[HSE06 hybrid DFT] CuAsF6 (C2/m, #12): calculated min. direct gap = 1.15 eV